Crystal & Symmetry & System & experimental value & Functional & Remark & Result \\
\hline
cubic ScLiC & No. 216 & - & - & DFT-r2SCAN & - & formation energy from the elements -0.42 eV/atom \\
trigonal Ga$_3$PtSc$_2$ & No. 156 & - & - & OFR2 & - & DOS within ~0.2 eV of E$_F$ 0.554 states/eV per atom \\
MoCuNi2 & I-4m2 & - & - & MACE-MPA-0 (machine-learned potential) & without LO-TO splitting & ω$_{max}$(Γ) 235 cm^-1 \\
TiPtRu2 & P4/mmm & - & - & DFT-PBEsol & without LO-TO splitting & ω$_{max}$(Γ) 225 cm^-1 \\
orthorhombic ZnCd$_3$S$_2$Te$_2$ & No. 25 & - & - & DFT-r2SCAN & without LO-TO splitting & ω$_{max}$(Γ) 266 cm^-1 \\
Sr4BaO5 & I4/mmm & - & - & DFT-HSE06 & - & calculated direct gap E$_g$,dir 3.697 eV \\
SrCa2Zn2P4 & C2/m & - & - & PBEsol+D3(BJ) & doubtful: it includes the strain energy of another functional's geometry & formation energy referenced to the C2/m phases of Sr$_3$Zn$_2$P$_4$ and Ca$_3$Zn$_2$P$_4$ 24.02 meV per atom \\
triclinic Cd$_2$SiGePSbAs$_2$ & No. 1 & - & - & DFT-r2SCAN & - & conduction-band effective mass 0.06 m₀ \\
tetragonal SrC$_2$ & No. 139 & -4.5% equibiaxial strain in (001) & - & DFT-HSE06 & - & calculated E$_g$ 2.60 eV \\
tetragonal AlCuRu & No. 129 & - & - & DFT (LDA) & - & DOS within ~0.2 eV of E$_F$ 0.752 states/eV per atom \\
tetragonal Al$_2$RhV$_5$ & No. 115 & - & - & MACE-MPA-0 (machine-learned potential) & - & volume 13.8 A^3/atom \\
Tl2HSCl & P4mm & - & - & r2SCAN+SOC & - & calculated direct gap E$_g$,dir 1.652 eV \\
trigonal Bi$_4$Sb$_2$S$_3$ & No. 164 & - & - & HSE06+D3 & - & calculated direct gap E$_g$,dir 0.934 eV \\
27R-SiC & R3m & +0.8% biaxial strain in the (0001) plane & unstrained SiC (3C, F-43m): smallest direct gap 6.0 eV (298 K) & HSEsol & - & calculated direct gap E$_g$,dir 4.140 eV \\
tetragonal PbCd$_4$S$_5$ & No. 139 & - & - & DFT-PBEsol & - & formation energy from the elements -0.53 eV/atom \\
orthorhombic Al$_3$CuNiPt & No. 38 & - & - & SG4 & - & DOS within ~0.2 eV of E$_F$ 0.328 states/eV per atom \\